| Crystal | Case | Method | Remark | Result |
|---|---|---|---|---|
| gaseous W(CO)2(PH3)⁺ | doublet, cation of: dicarbonyl(phosphine)tungsten | ωB97X-D3(BJ) | a ground state's spin is unsure | W partial atomic charge (Hirshfeld) 0.58 e; Hirshfeld charge q(CO) of each carbonyl ligand 0.00 e; phosphine ligand charge (Hirshfeld) 0.42 e; Hirshfeld Nα − Nβ for the W atom 0.76; Hirshfeld spin population on each CO ligand 0.08; Hirshfeld spin population on the PH₃ ligand 0.08 |
| Sb_i in CDO (SiCOH), CH3/Si = 2/3 | for q = +1, averaged over cells with only the lowest-energy site of each counted | r²SCAN | this method missed its lab check; the glass is a bond-switching model | separation of the antimony atom from its closest neighbor 1.71 Å |
| beryllium–mercury neutral-atom pair in isolation | zero of energy at infinitely separated atoms, lowest electronic state obtained | scalar-relativistic Hartree-Fock | not checked against measurements | E_int at R = 0.45 Å 722.9 eV; E_int at R = 0.5 Å 534.5 eV; E_int at R = 0.6 Å 311.4 eV; E_int at R = 0.7 Å 191.7 eV; E_int at R = 0.8 Å 119.5 eV; E_int at R = 0.9 Å 75.05 eV |
| amorphous mixed oxide of indium, gallium and zinc in the atomic proportions 1:3:6 | Zn atom (bonded to 5 O at 1.94 to 2.14 Å), defect-free quenched configuration #1 | LAK on r2SCAN geometries | such values missed their lab check; a learned potential made the glass | ⁶⁷Zn quadrupole coupling constant (C_Q) 7.8 MHz |